Computed values

Task: estimate the r2SCAN result for stannite CuZn2InS4 (space group I-42m, tetragonal).
Answer: κph,a (300 K, r2SCAN BTE) 13.64 W m⁻¹ K⁻¹, lattice thermal conductivity along the b axis at room temperature (BTE, r2SCAN) 13.64 W m⁻¹ K⁻¹, κph ∥ c (300 K, BTE, r2SCAN) 13.55 W m⁻¹ K⁻¹, MFP below which phonons contribute 50% of κ_lat at room temperature (r²SCAN, BTE) 231.8 nm, isotope-pure κph at room temperature, averaged over directions (BTE, r2SCAN) 13.80 W m⁻¹ K⁻¹ and Γ_4ph/Γ_total of heat-carrying phonons at room temperature (r2SCAN, BTE) 16.9 %